DFT results

| Compound | Symmetry | System | Functional | Remark | Formation energy [eV] |
|---|---|---|---|---|---|
| NaSrLaBr6 | P3 | neutral H interstitial, 27-atom cell, from the pure elements | PET-OMat-S (machine-learned potential) | - | 2.22 |
| LaCu4P3 | P4/mmm | neutral Cu vacancy, 32-atom cell, from the pure elements | DFT-HSE06 | doubtful: it includes the strain energy of another functional's geometry | 1.05 |
| CoH$_6$LiNa$_2$ | P-3m1 | neutral O interstitial defect, 60 atoms per supercell, pure elements as reference | DFT-PBEsol | - | -2.58 |
| IrMoTiZr | F-43m | neutral Ti on the Ir site, 32 atoms per supercell, pure elements as reference | r2SCAN+SOC | - | 1.95 |